trigonal ZrSeS (P3m1, #156)
functional: r²SCAN and r²SCAN+rVV10
ion-clamped dielectric constant: 9.52
lattice contribution to the static dielectric constant: 23.8
refractive index: 3.08
double refraction: 1.011
reflectance R (hν < E_g): 0.261
clamped-ion polarisability: 12.8 Å³ per formula unit

6H-Ba3ErRu2O9
functional: r²SCAN and HSE06
ion-clamped dielectric constant: 5.62
lattice contribution to the static dielectric constant: 18.0
refractive index: 2.37
double refraction: 0.521
reflectance R (hν < E_g): 0.165
clamped-ion polarisability: 31.3 Å³ per formula unit